GFN1-xTB (tight binding) gives copper silver iodide (CuAgI₂) (P4̄m2, #115) a Voigt–Reuss–Hill shear modulus of 12.45 GPa, a polycrystalline Young's modulus (Hill) of 34.33 GPa, a Poisson's ratio (Hill) of 0.379, a v_L (polycrystal) of 3.436 km/s, a transverse elastic wave velocity in the polycrystal of 1.518 km/s and a Debye temperature from elastic constants of 159.6 K.